Relaxed structures from a DFT study of Mn substituting for Ni at the coincidence interface of NiAl(110) with bcc Ta(110)

They can include metastable forms and reference structures, such as a clean host or a free molecule. Learned potentials proposed many of the starting structures, and made any amorphous part.

A periodic cell (Al48MnNi47Ta36, net moment 2.9 μB), relaxed in r2SCAN with the first 21 atoms held:
132
Lattice="8.5906 0 0 2.8635 8.0993 0 1.9081 0.719 25.8135" pbc="T T T"
Ta 4.364 1.773 21.035
Ta 7.228 1.773 21.035
Ta 10.091 1.773 21.035
Ta 4.667 7.039 21.037
Ta 7.531 7.039 21.037
Ta 10.395 7.039 21.037
Ta 3.089 4.404 21.104
Ta 5.953 4.404 21.104
Ta 8.816 4.404 21.104
Ni 4.522 8.462 23.332
Ni 7.386 8.462 23.332
Ni 10.249 8.462 23.332
Al 3.049 2.422 23.39
Al 5.913 2.422 23.39
Al 8.776 2.422 23.39
Ni 4.52 4.415 23.36
Ni 7.384 4.415 23.36
Ni 10.247 4.415 23.36
Al 5.99 6.406 23.39
Al 8.854 6.406 23.39
Al 11.718 6.406 23.39
Al 1.178 1.679 1.61
Al 4.04 1.679 1.61
Al 6.905 1.679 1.609
Ni 2.612 3.704 1.613
Ni 5.475 3.704 1.612
Ni 8.339 3.704 1.613
Al 4.046 5.729 1.611
Al 6.91 5.729 1.611
Al 9.774 5.729 1.611
Ni 5.475 7.753 1.604
Ni 8.339 7.754 1.604
Ni 11.203 7.753 1.603
Ni 2.611 1.681 3.639
Ni 5.475 1.679 3.635
Ni 8.338 1.682 3.634
Al 4.043 3.709 3.634
Al 6.907 3.71 3.634
Al 9.771 3.71 3.634
Ni 2.613 5.738 3.636
Ni 5.475 5.737 3.636
Ni 8.339 5.737 3.637
Al 4.043 7.758 3.629
Al 6.907 7.758 3.629
Al 9.771 7.758 3.629
Ni 5.476 7.767 5.65
Ni 8.339 7.766 5.649
Ni 11.203 7.766 5.65
Al 1.178 1.69 5.658
Al 4.045 1.69 5.658
Al 6.907 1.69 5.656
Ni 2.611 3.711 5.657
Ni 5.475 3.712 5.658
Ni 8.339 3.712 5.657
Al 4.044 5.739 5.662
Al 6.907 5.739 5.662
Al 9.771 5.739 5.662
Ni 2.612 1.694 7.676
Ni 5.478 1.696 7.68
Ni 8.336 1.694 7.68
Al 4.04 3.722 7.683
Al 6.904 3.72 7.681
Al 9.768 3.72 7.682
Ni 2.61 5.739 7.692
Ni 5.477 5.75 7.692
Ni 8.339 5.744 7.688
Al 4.047 7.767 7.68
Al 6.909 7.768 7.679
Al 9.773 7.768 7.678
Al 4.054 1.7 9.692
Al 6.906 1.699 9.716
Al 9.758 1.697 9.692
Ni 2.601 3.694 9.725
Ni 5.466 3.708 9.705
Ni 8.33 3.705 9.704
Al 4.043 5.75 9.708
Al 6.908 5.749 9.709
Al 9.77 5.75 9.709
Ni 5.486 7.803 9.723
Ni 8.347 7.793 9.702
Ni 11.21 7.79 9.704
Al 6.869 3.749 11.717
Al 4.014 3.817 11.732
Al 9.712 3.799 11.742
Al 4.073 7.691 11.733
Al 6.965 7.71 11.742
Al 9.808 7.758 11.718
Ni 5.457 1.706 11.758
Ni 8.352 1.703 11.759
Ni 5.495 5.734 11.761
Ni 8.338 5.753 11.758
Ni 11.184 5.772 11.761
Mn 2.609 1.706 11.898
Ta 6.912 5.73 14.023
Ta 4.042 5.764 14.03
Ta 9.763 5.798 14.023
Ta 5.296 3.108 14.068
Ta 8.171 3.121 14.077
Ta 2.435 3.166 14.106
Ta 5.66 8.355 14.111
Ta 8.515 8.403 14.08
Ta 11.39 8.415 14.071
Ta 4.066 1.704 16.392
Ta 6.925 1.706 16.377
Ta 9.785 1.707 16.393
Ta 3.118 4.43 16.427
Ta 5.983 4.415 16.417
Ta 8.845 4.426 16.415
Ta 4.954 7.092 16.437
Ta 7.818 7.096 16.425
Ta 10.68 7.106 16.426
Ta 5.044 3.072 18.697
Ta 7.906 3.073 18.695
Ta 10.769 3.073 18.698
Ta 4.009 5.74 18.71
Ta 6.873 5.739 18.706
Ta 9.737 5.743 18.705
Ta 5.936 8.461 18.744
Ta 8.8 8.46 18.741
Ta 11.661 8.461 18.743
Ni 4.511 2.371 25.4
Ni 7.374 2.371 25.4
Ni 10.238 2.37 25.4
Al 5.952 4.418 25.402
Al 8.815 4.418 25.402
Al 11.679 4.418 25.402
Ni 4.53 6.466 25.401
Ni 7.394 6.466 25.401
Ni 10.257 6.466 25.401
Al 5.953 8.468 25.381
Al 8.816 8.468 25.382
Al 11.679 8.468 25.382

A periodic cell (Al48MnNi47Ta36, net moment 2.6 μB), relaxed in r2SCAN with the first 21 atoms held:
132
Lattice="8.5906 0 0 2.8635 8.0993 0 1.9081 0.719 25.8135" pbc="T T T"
Ta 4.364 1.773 21.035
Ta 7.228 1.773 21.035
Ta 10.091 1.773 21.035
Ta 4.667 7.039 21.037
Ta 7.531 7.039 21.037
Ta 10.395 7.039 21.037
Ta 3.089 4.404 21.104
Ta 5.953 4.404 21.104
Ta 8.816 4.404 21.104
Ni 4.522 8.462 23.332
Ni 7.386 8.462 23.332
Ni 10.249 8.462 23.332
Al 3.049 2.422 23.39
Al 5.913 2.422 23.39
Al 8.776 2.422 23.39
Ni 4.52 4.415 23.36
Ni 7.384 4.415 23.36
Ni 10.247 4.415 23.36
Al 5.99 6.406 23.39
Al 8.854 6.406 23.39
Al 11.718 6.406 23.39
Al 1.178 1.677 1.615
Al 4.042 1.677 1.616
Al 6.905 1.677 1.616
Ni 2.612 3.702 1.615
Ni 5.476 3.703 1.615
Ni 8.339 3.702 1.615
Al 4.046 5.727 1.611
Al 6.91 5.727 1.61
Al 9.775 5.727 1.611
Ni 5.476 7.752 1.605
Ni 8.34 7.75 1.606
Ni 11.203 7.752 1.605
Ni 2.611 1.676 3.646
Ni 5.476 1.678 3.647
Ni 8.34 1.68 3.646
Al 4.043 3.706 3.638
Al 6.908 3.707 3.638
Al 9.773 3.707 3.637
Ni 2.613 5.735 3.636
Ni 5.476 5.734 3.633
Ni 8.34 5.737 3.633
Al 4.043 7.756 3.631
Al 6.908 7.756 3.632
Al 9.773 7.757 3.632
Al 1.181 1.686 5.671
Al 4.042 1.685 5.669
Al 6.909 1.688 5.67
Ni 2.611 3.706 5.665
Ni 5.473 3.708 5.661
Ni 8.343 3.711 5.657
Al 4.042 5.735 5.66
Al 6.908 5.736 5.657
Al 9.774 5.736 5.66
Ni 5.472 7.761 5.65
Ni 8.343 7.765 5.653
Ni 11.204 7.765 5.657
Ni 2.612 1.697 7.704
Ni 5.476 1.691 7.696
Ni 8.34 1.684 7.704
Al 4.039 3.715 7.69
Al 6.908 3.714 7.677
Al 9.769 3.715 7.69
Ni 2.612 5.74 7.688
Ni 5.473 5.739 7.676
Ni 8.343 5.742 7.677
Al 4.046 7.766 7.689
Al 6.908 7.766 7.676
Al 9.776 7.765 7.689
Al 4.044 1.699 9.728
Al 6.906 1.689 9.727
Al 9.771 1.694 9.73
Ni 2.599 3.712 9.744
Ni 5.483 3.69 9.699
Ni 8.318 3.69 9.703
Al 4.064 5.743 9.704
Al 6.908 5.745 9.697
Al 9.753 5.746 9.706
Ni 5.496 7.798 9.703
Ni 8.332 7.798 9.699
Ni 11.216 7.776 9.747
Al 4.054 3.724 11.714
Al 6.869 3.749 11.733
Al 9.691 3.73 11.727
Ni 5.503 5.748 11.739
Ni 8.312 5.745 11.74
Al 6.947 7.749 11.735
Al 4.129 7.769 11.731
Al 9.76 7.775 11.72
Ni 2.616 1.708 11.781
Ni 5.473 1.702 11.793
Ni 8.331 1.696 11.779
Mn 11.205 5.751 11.839
Ta 4.057 5.77 14.016
Ta 6.906 5.766 14.009
Ta 9.754 5.763 14.017
Ta 5.325 3.123 14.098
Ta 8.18 3.098 14.093
Ta 2.462 3.169 14.066
Ta 5.646 8.431 14.097
Ta 8.5 8.407 14.103
Ta 11.363 8.36 14.068
Ta 4.064 1.71 16.385
Ta 6.925 1.706 16.385
Ta 9.788 1.707 16.369
Ta 3.121 4.425 16.422
Ta 5.987 4.429 16.418
Ta 8.85 4.426 16.415
Ta 4.952 7.1 16.424
Ta 7.815 7.097 16.428
Ta 10.681 7.101 16.43
Ta 5.044 3.073 18.7
Ta 7.91 3.072 18.697
Ta 10.77 3.072 18.695
Ta 4.009 5.741 18.704
Ta 6.873 5.741 18.702
Ta 9.736 5.741 18.704
Ta 5.934 8.463 18.744
Ta 8.8 8.463 18.747
Ta 11.664 8.463 18.74
Ni 4.511 2.37 25.403
Ni 7.374 2.37 25.404
Ni 10.237 2.37 25.403
Al 5.952 4.417 25.404
Al 8.815 4.417 25.404
Al 11.679 4.417 25.404
Ni 4.53 6.465 25.4
Ni 7.394 6.465 25.4
Ni 10.257 6.465 25.401
Al 5.953 8.468 25.383
Al 8.817 8.468 25.383
Al 11.68 8.467 25.383

A periodic cell (Al48MnNi47Ta36, net moment 3.6 μB), relaxed in r2SCAN with the first 21 atoms held:
132
Lattice="8.5906 0 0 2.8635 8.0993 0 1.9081 0.719 25.8135" pbc="T T T"
Ta 4.364 1.773 21.035
Ta 7.228 1.773 21.035
Ta 10.091 1.773 21.035
Ta 4.667 7.039 21.037
Ta 7.531 7.039 21.037
Ta 10.395 7.039 21.037
Ta 3.089 4.404 21.104
Ta 5.953 4.404 21.104
Ta 8.816 4.404 21.104
Ni 4.522 8.462 23.332
Ni 7.386 8.462 23.332
Ni 10.249 8.462 23.332
Al 3.049 2.422 23.39
Al 5.913 2.422 23.39
Al 8.776 2.422 23.39
Ni 4.52 4.415 23.36
Ni 7.384 4.415 23.36
Ni 10.247 4.415 23.36
Al 5.99 6.406 23.39
Al 8.854 6.406 23.39
Al 11.718 6.406 23.39
Al 1.176 1.67 1.613
Al 4.041 1.67 1.613
Al 6.906 1.671 1.614
Ni 2.611 3.691 1.615
Ni 5.475 3.695 1.617
Ni 8.341 3.697 1.614
Al 4.045 5.718 1.607
Al 6.911 5.718 1.606
Al 9.775 5.719 1.607
Ni 5.474 7.742 1.594
Ni 8.341 7.745 1.594
Ni 11.203 7.744 1.601
Ni 2.61 1.665 3.64
Ni 5.476 1.669 3.643
Ni 8.34 1.666 3.647
Al 4.041 3.695 3.639
Al 6.909 3.694 3.637
Al 9.771 3.694 3.64
Ni 2.611 5.723 3.631
Ni 5.474 5.722 3.626
Ni 8.342 5.724 3.623
Al 4.044 7.744 3.623
Al 6.908 7.745 3.614
Al 9.77 7.745 3.624
Al 6.91 5.715 5.642
Ni 5.487 7.746 5.631
Ni 8.328 7.748 5.632
Ni 11.203 7.746 5.641
Al 1.182 1.673 5.669
Al 4.041 1.676 5.663
Al 6.908 1.67 5.669
Ni 2.61 3.702 5.676
Ni 5.478 3.691 5.664
Ni 8.338 3.682 5.673
Al 4.045 5.718 5.654
Al 9.768 5.717 5.655
Al 4.092 7.743 7.634
Al 9.726 7.742 7.635
Ni 8.342 1.637 7.732
Ni 2.62 1.683 7.696
Ni 5.464 1.679 7.694
Al 4.042 3.707 7.686
Al 6.906 3.685 7.69
Al 9.767 3.698 7.689
Ni 5.501 5.713 7.663
Ni 8.316 5.707 7.667
Ni 2.61 5.753 7.7
Al 6.91 7.751 7.679
Al 4.044 1.696 9.739
Ni 2.616 3.705 9.72
Ni 5.464 3.696 9.722
Ni 8.322 3.688 9.721
Al 4.092 5.707 9.701
Al 6.906 5.741 9.712
Al 9.726 5.7 9.703
Ni 5.48 7.797 9.715
Ni 8.352 7.787 9.718
Mn 11.213 7.773 9.706
Al 6.865 1.724 9.752
Al 9.81 1.734 9.752
Al 4.003 3.786 11.743
Al 6.872 3.756 11.738
Al 9.739 3.772 11.74
Ni 11.203 5.803 11.714
Al 6.944 7.751 11.743
Ni 2.631 1.727 11.811
Ni 5.446 1.721 11.812
Ni 8.342 1.698 11.77
Ni 8.327 5.749 11.767
Ni 5.49 5.752 11.768
Al 4.127 7.761 11.779
Al 9.764 7.763 11.781
Ta 4.038 5.775 14.019
Ta 6.907 5.774 14.02
Ta 9.771 5.775 14.016
Ta 2.476 3.145 14.089
Ta 5.338 3.142 14.089
Ta 8.205 3.138 14.084
Ta 5.626 8.41 14.105
Ta 8.477 8.41 14.111
Ta 11.346 8.408 14.089
Ta 4.063 1.717 16.391
Ta 6.928 1.716 16.387
Ta 9.789 1.714 16.384
Ta 3.123 4.437 16.422
Ta 5.987 4.436 16.421
Ta 8.852 4.434 16.418
Ta 4.947 7.102 16.433
Ta 7.811 7.101 16.436
Ta 10.674 7.105 16.43
Ta 5.046 3.076 18.699
Ta 7.91 3.076 18.697
Ta 10.772 3.075 18.697
Ta 4.008 5.745 18.707
Ta 6.873 5.744 18.707
Ta 9.736 5.745 18.707
Ta 5.933 8.465 18.746
Ta 8.796 8.466 18.746
Ta 11.659 8.466 18.744
Ni 4.51 2.367 25.402
Ni 7.375 2.366 25.403
Ni 10.237 2.367 25.403
Al 5.952 4.413 25.403
Al 8.815 4.413 25.404
Al 11.679 4.413 25.403
Ni 4.53 6.462 25.399
Ni 7.394 6.463 25.399
Ni 10.258 6.461 25.398
Al 5.952 8.465 25.379
Al 8.816 8.465 25.378
Al 11.681 8.465 25.379

A periodic cell (Al48MnNi47Ta36, net moment 3.6 μB), relaxed in r2SCAN with the first 21 atoms held:
132
Lattice="8.5906 0 0 2.8635 8.0993 0 1.9081 0.719 25.8135" pbc="T T T"
Ta 4.364 1.773 21.035
Ta 7.228 1.773 21.035
Ta 10.091 1.773 21.035
Ta 4.667 7.039 21.037
Ta 7.531 7.039 21.037
Ta 10.395 7.039 21.037
Ta 3.089 4.404 21.104
Ta 5.953 4.404 21.104
Ta 8.816 4.404 21.104
Ni 4.522 8.462 23.332
Ni 7.386 8.462 23.332
Ni 10.249 8.462 23.332
Al 3.049 2.422 23.39
Al 5.913 2.422 23.39
Al 8.776 2.422 23.39
Ni 4.52 4.415 23.36
Ni 7.384 4.415 23.36
Ni 10.247 4.415 23.36
Al 5.99 6.406 23.39
Al 8.854 6.406 23.39
Al 11.718 6.406 23.39
Al 1.179 1.686 1.613
Al 4.04 1.684 1.614
Al 6.905 1.685 1.613
Ni 2.612 3.711 1.611
Ni 5.474 3.709 1.603
Ni 8.341 3.714 1.602
Al 4.045 5.736 1.607
Al 6.91 5.736 1.607
Al 9.776 5.737 1.608
Ni 5.474 7.758 1.605
Ni 8.34 7.759 1.607
Ni 11.204 7.762 1.605
Ni 2.611 1.691 3.645
Ni 5.475 1.688 3.642
Ni 8.341 1.692 3.639
Al 4.045 3.718 3.629
Al 6.907 3.719 3.619
Al 9.771 3.72 3.628
Ni 2.614 5.747 3.632
Ni 5.474 5.747 3.624
Ni 8.341 5.75 3.626
Al 4.044 7.769 3.635
Al 6.906 7.769 3.632
Al 9.774 7.769 3.634
Ni 2.612 3.727 5.647
Ni 5.489 3.724 5.639
Ni 8.327 3.727 5.637
Al 6.906 5.757 5.644
Al 1.179 1.701 5.668
Al 4.043 1.703 5.667
Al 6.91 1.697 5.662
Al 4.047 5.755 5.656
Al 9.771 5.754 5.655
Ni 5.477 7.79 5.665
Ni 8.338 7.781 5.656
Ni 11.205 7.769 5.668
Al 4.088 3.738 7.635
Al 9.723 3.736 7.634
Ni 2.609 1.745 7.729
Ni 5.489 1.705 7.691
Ni 8.329 1.699 7.695
Al 6.905 3.732 7.683
Ni 2.614 5.727 7.705
Ni 5.497 5.774 7.67
Ni 8.317 5.768 7.665
Al 4.047 7.784 7.687
Al 6.909 7.797 7.687
Al 9.773 7.775 7.684
Al 4.084 1.673 9.748
Al 6.906 1.703 9.738
Al 9.731 1.662 9.748
Mn 2.602 3.726 9.707
Ni 5.459 3.711 9.72
Ni 8.339 3.7 9.717
Al 4.09 5.801 9.707
Al 6.91 5.757 9.713
Al 9.724 5.793 9.705
Ni 5.494 7.809 9.72
Ni 8.351 7.803 9.72
Ni 11.198 7.793 9.718
Al 6.873 3.759 11.742
Ni 11.203 5.709 11.716
Al 4.078 7.739 11.741
Al 9.812 7.727 11.744
Al 6.944 7.756 11.739
Ni 2.604 1.717 11.766
Ni 5.498 1.694 11.809
Ni 8.317 1.688 11.809
Al 4.053 3.752 11.783
Al 9.69 3.752 11.78
Ni 5.492 5.762 11.771
Ni 8.326 5.758 11.77
Ta 4.043 5.758 14.018
Ta 6.908 5.758 14.021
Ta 9.777 5.758 14.019
Ta 2.481 3.117 14.086
Ta 5.35 3.119 14.108
Ta 8.201 3.12 14.102
Ta 5.62 8.387 14.087
Ta 8.487 8.385 14.092
Ta 11.349 8.385 14.092
Ta 4.061 1.698 16.386
Ta 6.926 1.698 16.39
Ta 9.791 1.701 16.383
Ta 3.127 4.42 16.42
Ta 5.991 4.425 16.427
Ta 8.855 4.424 16.423
Ta 4.951 7.091 16.428
Ta 7.815 7.09 16.431
Ta 10.679 7.088 16.432
Ta 5.047 3.069 18.698
Ta 7.911 3.069 18.698
Ta 10.775 3.069 18.697
Ta 4.011 5.737 18.707
Ta 6.874 5.738 18.709
Ta 9.739 5.737 18.707
Ta 5.933 8.458 18.744
Ta 8.798 8.458 18.746
Ta 11.661 8.459 18.744
Ni 4.511 2.372 25.403
Ni 7.374 2.374 25.403
Ni 10.238 2.374 25.402
Al 5.95 4.42 25.4
Al 8.816 4.42 25.399
Al 11.681 4.42 25.4
Ni 4.53 6.47 25.399
Ni 7.394 6.469 25.398
Ni 10.258 6.468 25.399
Al 5.953 8.472 25.382
Al 8.817 8.471 25.383
Al 11.68 8.472 25.383

A slab (Al48MnNi47Ta36, net moment 4 μB), relaxed in r2SCAN with the first 21 atoms held:
132
Lattice="8.5906 0 0 2.8635 8.0993 0 0 0 36.48" pbc="T T F"
Ta 1.503 1.775 13.38
Ta 4.367 1.775 13.38
Ta 7.23 1.775 13.38
Ta 3.086 4.408 13.448
Ta 5.95 4.408 13.448
Ta 8.814 4.408 13.448
Ta 4.67 7.041 13.38
Ta 7.533 7.041 13.38
Ta 10.397 7.041 13.38
Ni 1.654 0.359 15.676
Ni 4.518 0.359 15.676
Ni 7.381 0.359 15.676
Al 3.048 2.416 15.734
Al 5.911 2.416 15.734
Al 8.775 2.416 15.734
Ni 1.654 4.408 15.704
Ni 4.518 4.408 15.704
Ni 7.382 4.408 15.704
Al 3.125 6.4 15.734
Al 5.989 6.4 15.734
Al 8.852 6.4 15.734
Ta 0.224 0.359 6.505
Ta 3.087 0.358 6.505
Ta 5.95 0.358 6.505
Ta 2.131 3.047 6.504
Ta 4.995 3.047 6.504
Ta 7.858 3.047 6.504
Ta 4.043 5.769 6.504
Ta 6.907 5.769 6.504
Ta 9.771 5.769 6.504
Ta 1.19 1.705 8.745
Ta 4.054 1.705 8.745
Ta 6.917 1.705 8.745
Ta 3.087 4.408 8.726
Ta 5.951 4.408 8.726
Ta 8.814 4.408 8.726
Ta 4.984 7.111 8.745
Ta 7.847 7.111 8.745
Ta 10.711 7.111 8.745
Ta 2.168 3.079 11.049
Ta 5.032 3.079 11.049
Ta 7.895 3.079 11.049
Ta 4.007 5.737 11.049
Ta 6.87 5.737 11.049
Ta 9.734 5.737 11.049
Ta 0.223 0.358 11.101
Ta 3.087 0.358 11.101
Ta 5.95 0.358 11.101
Al 0.223 0.36 17.728
Al 3.086 0.36 17.728
Al 5.95 0.36 17.729
Ni 1.645 2.361 17.749
Ni 4.508 2.361 17.749
Ni 7.372 2.361 17.748
Al 3.086 4.408 17.749
Al 5.95 4.408 17.749
Al 8.813 4.408 17.749
Ni 4.528 6.456 17.744
Ni 7.392 6.456 17.744
Ni 10.255 6.456 17.743
Ni 1.654 0.36 19.766
Ni 4.518 0.36 19.765
Ni 7.382 0.359 19.765
Al 3.084 2.385 19.775
Al 5.947 2.385 19.775
Al 8.811 2.385 19.776
Ni 1.654 4.41 19.774
Ni 4.518 4.409 19.774
Ni 7.382 4.409 19.775
Al 3.089 6.434 19.767
Al 5.953 6.434 19.767
Al 8.816 6.434 19.767
Al 0.223 0.361 21.793
Al 3.087 0.362 21.793
Al 5.95 0.362 21.793
Ni 1.655 2.381 21.806
Ni 4.518 2.382 21.805
Ni 7.381 2.382 21.806
Al 3.087 4.409 21.798
Al 5.95 4.409 21.798
Al 8.813 4.41 21.798
Ni 4.519 6.439 21.786
Ni 7.382 6.44 21.786
Ni 10.246 6.439 21.788
Ni 1.658 0.362 23.818
Ni 4.517 0.362 23.816
Ni 7.38 0.362 23.815
Al 3.087 2.387 23.834
Al 5.949 2.386 23.834
Al 8.813 2.387 23.83
Ni 1.656 4.41 23.823
Ni 4.52 4.41 23.824
Ni 7.379 4.41 23.826
Al 3.089 6.436 23.811
Al 5.95 6.435 23.811
Al 8.812 6.435 23.812
Al 0.224 0.365 25.837
Al 3.09 0.365 25.846
Al 5.946 0.362 25.84
Al 3.091 4.412 25.844
Al 8.813 4.409 25.84
Ni 4.524 6.441 25.837
Ni 7.376 6.434 25.838
Ni 10.245 6.437 25.829
Ni 1.651 2.391 25.875
Ni 4.518 2.387 25.881
Ni 7.385 2.383 25.875
Al 5.946 4.41 25.85
Ni 1.649 0.368 27.846
Ni 7.383 0.374 27.842
Ni 1.654 4.402 27.846
Al 3.083 6.441 27.839
Al 8.817 6.435 27.839
Ni 4.523 0.374 27.873
Al 3.091 2.383 27.896
Al 5.946 2.392 27.896
Al 8.814 2.388 27.924
Ni 4.514 4.401 27.878
Ni 7.387 4.408 27.851
Al 5.95 6.438 27.865
Ni 10.246 6.438 29.747
Ni 1.724 2.378 29.835
Ni 7.312 2.4 29.835
Ni 4.47 6.417 29.768
Ni 7.431 6.459 29.767
Al 3.022 0.254 29.968
Al 6.023 0.288 29.981
Al 0.22 0.372 29.964
Al 8.817 4.405 29.965
Al 3.014 4.49 29.983
Al 6.015 4.524 29.971
Mn 4.518 2.389 30.203

A slab (Al48MnNi47Ta36, net moment 4 μB), relaxed in r2SCAN with the first 21 atoms held:
132
Lattice="8.5906 0 0 2.8635 8.0993 0 0 0 36.48" pbc="T T F"
Ta 1.503 1.775 13.38
Ta 4.367 1.775 13.38
Ta 7.23 1.775 13.38
Ta 3.086 4.408 13.448
Ta 5.95 4.408 13.448
Ta 8.814 4.408 13.448
Ta 4.67 7.041 13.38
Ta 7.533 7.041 13.38
Ta 10.397 7.041 13.38
Ni 1.654 0.359 15.676
Ni 4.518 0.359 15.676
Ni 7.381 0.359 15.676
Al 3.048 2.416 15.734
Al 5.911 2.416 15.734
Al 8.775 2.416 15.734
Ni 1.654 4.408 15.704
Ni 4.518 4.408 15.704
Ni 7.382 4.408 15.704
Al 3.125 6.4 15.734
Al 5.989 6.4 15.734
Al 8.852 6.4 15.734
Ta 0.222 0.359 6.505
Ta 3.086 0.359 6.505
Ta 5.949 0.359 6.505
Ta 2.129 3.047 6.504
Ta 4.993 3.048 6.504
Ta 7.856 3.048 6.504
Ta 4.042 5.77 6.504
Ta 6.906 5.77 6.504
Ta 9.769 5.77 6.504
Ta 1.189 1.706 8.745
Ta 4.053 1.706 8.745
Ta 6.916 1.706 8.745
Ta 3.086 4.409 8.727
Ta 5.949 4.409 8.727
Ta 8.813 4.409 8.726
Ta 4.982 7.111 8.745
Ta 7.846 7.111 8.745
Ta 10.71 7.111 8.745
Ta 2.166 3.079 11.049
Ta 5.03 3.079 11.049
Ta 7.894 3.079 11.049
Ta 4.005 5.737 11.049
Ta 6.869 5.737 11.049
Ta 9.732 5.738 11.049
Ta 0.222 0.359 11.101
Ta 3.086 0.359 11.101
Ta 5.95 0.359 11.101
Al 0.223 0.359 17.73
Al 3.086 0.358 17.729
Al 5.95 0.358 17.73
Ni 1.645 2.361 17.746
Ni 4.508 2.36 17.746
Ni 7.371 2.361 17.747
Al 3.087 4.408 17.748
Al 5.949 4.408 17.748
Al 8.814 4.408 17.747
Ni 4.528 6.456 17.746
Ni 7.392 6.455 17.746
Ni 10.255 6.455 17.747
Ni 1.655 0.36 19.769
Ni 4.518 0.356 19.769
Ni 7.382 0.358 19.77
Al 3.085 2.383 19.771
Al 5.946 2.382 19.772
Al 8.811 2.383 19.771
Ni 1.656 4.409 19.769
Ni 4.518 4.408 19.773
Ni 7.38 4.407 19.769
Al 3.091 6.434 19.772
Al 5.951 6.433 19.771
Al 8.816 6.433 19.771
Al 0.224 0.359 21.798
Al 3.086 0.358 21.798
Al 5.949 0.358 21.798
Ni 1.656 2.38 21.794
Ni 4.517 2.379 21.799
Ni 7.379 2.379 21.795
Al 3.087 4.408 21.795
Al 5.949 4.408 21.795
Al 8.813 4.408 21.787
Ni 4.519 6.437 21.799
Ni 7.38 6.436 21.794
Ni 10.248 6.437 21.795
Ni 1.657 0.353 23.828
Ni 4.516 0.363 23.828
Ni 7.382 0.358 23.822
Al 3.087 2.382 23.828
Al 5.948 2.382 23.827
Al 8.814 2.38 23.817
Ni 1.646 4.408 23.808
Ni 4.518 4.408 23.817
Ni 7.39 4.408 23.808
Al 3.088 6.434 23.828
Al 5.949 6.433 23.828
Al 8.812 6.436 23.817
Al 0.221 0.353 25.844
Al 3.086 0.358 25.848
Al 5.951 0.363 25.844
Al 3.057 4.408 25.812
Al 5.979 4.408 25.812
Al 8.813 4.408 25.85
Ni 1.642 2.378 25.852
Ni 4.515 2.412 25.899
Ni 7.396 2.381 25.852
Ni 4.521 6.404 25.899
Ni 7.394 6.438 25.852
Ni 10.23 6.434 25.852
Ni 1.631 0.345 27.867
Ni 4.541 0.372 27.867
Ni 7.382 0.358 27.874
Al 3.035 2.315 27.886
Al 6.003 2.332 27.884
Al 8.812 2.386 27.889
Ni 1.68 4.404 27.87
Ni 7.356 4.411 27.87
Al 8.815 6.429 27.889
Al 3.033 6.483 27.884
Al 6.002 6.501 27.886
Mn 4.518 4.408 27.981
Ni 1.642 2.369 29.818
Ni 4.518 2.441 29.78
Ni 7.393 2.378 29.821
Ni 4.518 6.375 29.78
Ni 7.394 6.447 29.818
Ni 10.233 6.437 29.821
Al 0.227 0.344 29.999
Al 3.086 0.358 29.992
Al 5.946 0.372 29.999
Al 8.813 4.408 29.998
Al 3.007 4.405 30.136
Al 6.029 4.411 30.136
